Simulation summary

- monoclinic Y<sub>6</sub>As<sub>2</sub>TeSe<sub>3</sub> in C2/m: r²SCAN+rVV10 (remark: metallic, and in good metals electrons carry most of the heat) bulk over shear modulus 1.66, longitudinal sound speed 4.95 km/s, transverse sound speed 2.86 km/s, mean sound speed 3.17 km/s, Debye temperature 324 K, minimum lattice thermal conductivity 0.70 W/(m K)
- orthorhombic Au<sub>3</sub>MgCa<sub>3</sub> in Cmcm: r2SCAN electrons per atom (filled shells, Au 5d) 9.8, band centre from the Fermi level (filled shells, Au 5d) -4.87 eV
- Ca2MgPt2In3 in Cm: r2SCAN (remark: metallic, and in good metals electrons carry most of the heat) bulk over shear modulus 2.72, longitudinal sound speed 3.64 km/s, transverse sound speed 1.81 km/s, mean sound speed 2.03 km/s, Debye temperature 214 K, minimum lattice thermal conductivity 0.51 W/(m K)
- LuTa3O9 in P21/m: r2SCAN mean Bader basin volume (Lu) 11.8 Å³, mean Bader basin volume (Ta) 9.1 Å³, mean Bader basin volume (O) 13.2 Å³
- monoclinic NpTlRbSe<sub>3</sub> in P2<sub>1</sub>/m: r²SCAN+rVV10 electron mass within layers 12 m_e, electron density of states mass 15 m_e, effective density of conduction states at 300 K 1.4e+21 per cm³, distance to the next conduction band of its spin 0.00 eV, hole mass 2.3 m_e, hole mass within layers 3.2 m_e
- V(C4O4)(OH)·3H2O in P-1: r²SCAN+U+rVV10 energy of formation -1.08 eV per atom
- tetragonal InNi<sub>9</sub>Ti<sub>2</sub> in P4/mmm: r2SCAN absorption of a small sphere in water (400 to 700 nm) 10 μm²/μm³, absorption of a small sphere in water (700 to 1350 nm) 2.2 μm²/μm³
- triclinic TcVNaS<sub>3</sub> in P-1: r2SCAN computed band gap 0.20 eV
- KLi2Cu3As2 in R-3m: r2SCAN quadrupole coupling size (Li) 0.175 MHz, highest NQR line (Li) 0.087 MHz, field gradient Vzz (Cu) -7.53 ×10²¹ V/m², field gradient's asymmetry (Cu) 0.20, quadrupole coupling size (Cu) 40.0 MHz, highest NQR line (Cu) 20.2 MHz
- rhombohedral SnAlS<sub>2</sub> in R-3m: r2SCAN resistivity times mean free path along worst axis 53.2 ×10⁻¹⁶ Ω m²
- tetragonal Na<sub>2</sub>BF<sub>5</sub> in I4<sub>1</sub>/amd: r2SCAN computed band gap 7.29 eV
- monoclinic HfCu<sub>2</sub>Te<sub>3</sub> in P2<sub>1</sub>/m: r²SCAN + spin-orbit coupling valence spin splitting 0.00 meV, valence spin splitting coefficient α 0.00 eV Å, conduction spin splitting 0.00 meV, conduction spin splitting coefficient α 0.00 eV Å
- orthorhombic Zn<sub>2</sub>Pd<sub>3</sub>Sr<sub>3</sub> in Cmcm: r2SCAN volume 23.7 Å³ per atom
- Sr2Au6AlSi in R-3m: r2SCAN (remark: metallic, and in good metals electrons carry most of the heat) bulk over shear modulus 3.78, longitudinal sound speed 3.31 km/s, transverse sound speed 1.46 km/s, mean sound speed 1.65 km/s, Debye temperature 174 K, minimum lattice thermal conductivity 0.43 W/(m K)
- hexagonal Cr<sub>2</sub>AuAgSe<sub>4</sub> in P-6m2: r2SCAN energy of formation -0.56 eV per atom
- orthorhombic BeHI in Cmc2<sub>1</sub>: r²SCAN+rVV10 hole mass (along c) 0.47 m_e, hole mass (along a) 2.0 m_e, hole mass (along b) 8.2 m_e